compound, symmetry, case, method, remark, result
"Ga/P co-substituted Hf0.5Zr0.5O2 (monoclinic, P21/c) with cation fractions of 3.12% and 3.12%, respectively", -, "fully relaxed, single Hf15Zr15GaPO64 SQS", r2SCAN+rVV10, -, average effective coordination number of Ga 5.6; average bond length l_av of Ga 2.005 Å; average effective coordination number of Hf 6.5; average bond length l_av of Hf 2.117 Å; average effective coordination number of Zr 6.5; average bond length l_av of Zr 2.132 Å
amorphous indium gallium zinc oxide with an atomic ratio of In:Ga:Zn = 2:1:1, -, "Zn atom (bonded to 4 O; 3.19 Å from the defect) at an O vacancy with one H 2.3 Å away (charge -1; as H on metal; the missing O was bonded to 1 In and 2 Ga; the metals nearest to the vacant site are Ga at 1.7 Å, In at 1.7 Å, Ga at 2.2 Å, Zn at 3.2 Å and In at 3.2 Å)", r2SCAN, "such values missed their lab check; a learned potential made the glass; it may ionize in a larger cell; metals trap two of the electrons, and in HSE06 such forms are almost never as stable as charge +1; the sign means little, as η is near 1", ⁶⁷Zn NQCC (C_Q) -26.0 MHz; asymmetry parameter η of the electric field gradient tensor 0.97
single Mo interstitial in bond-switching amorphous SiO2 of ordinary density, -, "charge q = +1, average of all cells", PBEsol on r2SCAN geometries, not checked against measurements; the glass is a bond-switching model, diffusion barrier for 10 Å of travel starting at the global-minimum site 0.76 eV
GeSe2 glass, -, "one CO2 molecule, lowest-energy interstitial site of one cell, centre 3.14 Å from the nearest pristine host atom, shortest contact with the host C···Se 3.28 Å", r2SCAN+rVV10, not checked against measurements; a learned potential made the glass, "solution energy E_sol (gas-phase reference, negative = bound) -0.41 eV; zero-point energy correction to the solution energy 0.01 eV"
bare monoclinic HfO2(-111), -, "band of the skeletal bend at Si bonded to two C, N and O (mixed with the skeletal bend at Hf bonded to N and six O; the lower in wavenumber of 2 such; one mode per cell) at the reacting site after the step SiMe2(NMe2)2 → SiMe2(NMe2)* + NMe2*, 1.3 nm² cell", rev-vdW-DF2, "such values missed their lab check in r2SCAN+rVV10; the product may have lower forms; less sure, as it couples to atoms that were held", vibrational frequency in the harmonic approximation 359 1/cm
amorphous In-Zn oxide (In:Zn = 5:1), -, "In atom (bonded to 6 O at 2.12 to 2.34 Å) (the highest in coupling of 3 such), defect-free, quenched sample 4", LAK on r2SCAN geometries, "such values missed their lab check, which had only other elements; a learned potential made the glass", indium-115 quadrupolar coupling C_Q 215 MHz
polar orthorhombic (Pca21) ZrO2 with Ce on 12.5% of the cation sites, -, "(111) film at 0% biaxial strain, one quasi-random Zr28Ce4O64 cell, uniform polarization reversal with oxygen crossing the cation planes, through Pbcm", PBEsol, not checked against measurements, "barrier height for polarization switching 138.3 meV per formula unit; energy offset of the reversed-polarization state from the starting state, without dopant migration -0.2 meV per formula unit; switched charge density along c divided by two (P_s) 71.1 μC/cm2"
cobalt disilicide, #225, "H diffusing interstitially, H2 pressure of 1 bar, dilute-solution approximation, neglecting tunneling and compound formation", r2SCAN+rVV10 + harmonic transition-state theory on rescaled r2SCAN geometries and vibrations, not checked against measurements, "log10 P (permeability in atoms/m/s, T = 100 °C) 4.6; log10 P (permeability in atoms/m/s, T = 400 °C) 11.1; log10 P (permeability in atoms/m/s, T = 800 °C) 14.1"
gas-phase dissociative ionization e⁻ + SeMe(NHtBu) → Se(NHtBu)⁺ + CH3 + 2 e⁻, -, -, PBE0-D3(BJ)//ωB97X-D3(BJ), not checked against measurements, thermochemical reaction threshold ΔE(0 K) 10.00 eV
one adsorbed Pt atom on a (110)-oriented Ta substrate compressed by 3% along both in-plane directions, -, -, transition-state theory on r2SCAN+rVV10, not checked against measurements, "surface-diffusion hop rate per path, lowest-barrier direction, 25 °C 10 s⁻¹; surface-diffusion hop rate per path, lowest-barrier direction, 100 °C 1700 s⁻¹; surface-diffusion hop rate per path, lowest-barrier direction, 250 °C 590000 s⁻¹; surface-diffusion hop rate per path, lowest-barrier direction, 400 °C 1.5e+07 s⁻¹"
A-lanthanum(III) oxide, -, "Si incorporated on the La sublattice, charge 0, spin 1/2, about Cs symmetry, nucleus: La with 7 O at 2.37 to 2.84 Å, 3.92 Å from the atom with the most spin", HSE06, "hardly checked against measurements for such a metal; this charge is never the stable one; probably depends on the cell's size; the orbital term is left out, and may be large; the isotropic part lacks core polarization", isotropic part of the ¹³⁹La hyperfine tensor -8.90 MHz; ¹³⁹La dipolar hyperfine term A_dip (A∥ = A_iso + 2A_dip) 2.76 MHz
"a-SiOCN (11 at.% H, Si40O40N18C10H14 supercell)", -, "reaction Si-O + CH3OH → Si-OCH3 + H-O of one molecule with one Si-O bond, one bond chosen as representative, 1.62 Å long, coordination 2 O + 2 N at the attacked Si and 2 Si at the leaving O, angle at that O 130°", r2SCAN on r2SCAN+rVV10 geometries, "barely checked against measurements; the glass is a bond-switching model; probably about 0.2 eV too low, to judge by coupled cluster on molecules", relative TS energy ΔE_TS (w.r.t. the gas-phase reactant and guest-free glass) 2.85 eV; E_a (from the molecule's lowest state next to the bond) 2.69 eV
bare Ir(111), -, "ordered monolayer of the phosphonic acid C12H24F3O3P (R-PO(OH)2 → RPO3H* + ½ H2, R = 12,12,12-trifluorododecyl), 3.93 molecules per nm², 1 per cell", optB88-vdW on rev-vdW-DF2 geometries, not checked against measurements; a thicker slab probably binds a little more strongly, "ΔE_rxn per molecule (vs uncoated surface + gas, negative if favourable) -2.79 eV"
gaseous Nb(NH2)2, -, name: diamidoniobium, G0W0@ωB97X-D3(BJ)//ωB97X-D3(BJ), not checked against measurements, "BE of occupied level 7 (levels counted from the highest, degeneracies grouped) 13.4 eV; BE of occupied level 8 (levels counted from the highest, degeneracies grouped) 16.1 eV; BE of occupied level 9 (levels counted from the highest, degeneracies grouped) 25.6 eV; BE of occupied level 10 (levels counted from the highest, degeneracies grouped) 38.2 eV"
Al(CH3CH(CH2)CH3)3 adsorbed on Al/Ni-terminated NiAl(110) precovered with 1.8 PF3 per nm², -, slab cell with a surface area of 1.64 nm², optB88-vdW//rev-vdW-DF2, the same calculation in rev-vdW-DF2 missed its lab check on clean surfaces; an adsorbed state may be short-lived, adsorption energy E_ads (negative = bound) -1.71 eV
zircon-type ZrSiO4, -, Ag incorporated on the Si sublattice, HSE06, -, luminescence band width at 300 K for capture of an electron by the defect with charge -1 0.67 eV